Computed values

[GFN1-xTB (tight binding)] Si2Ge3 (R3m), at 6 GPa: V/N = 21.9 Å³ per atom
[GGA-PBEsol] tetragonal BaSrZn2Cl8 (I-4): E_f = -1.88 eV atom⁻¹
[r²SCAN] monoclinic InGaPAs (Cm), uniaxial strain ∥ [001]: +2%: longest In bond length in the first coordination shell = 2.635 Å, average transverse strain = -0.479 %
[SevenNet-0 (machine-learned potential)] orthorhombic W2B3 (Imm2), under biaxial strain of +1% in the (100) plane: strain energy per atom = 1.866 meV/atom, average in-plane normal stress (+ tensile, − compressive) = 2.909 GPa
[PET-OMAD-S (machine-learned potential)] KLi2LaBi2 (P-3m1) (remark: without LO-TO splitting): top zone-centre optical mode = 338 cm-1
[EAM (force field)] tetragonal Ti4MoCu3 (P4/mmm): wavenumber of the lowest-lying optical phonon at the Brillouin zone centre (negative if imaginary) = 88.96 cm-1
[PBEsol+D3] BaCaSn2O6 (P4/mmm): V/N = 13.3 Å³ per atom
[SevenNet-l3i5+D3(BJ) (machine-learned potential)] MgCdGe2As4 (C2), C2 order: E_f = -0.14 eV atom⁻¹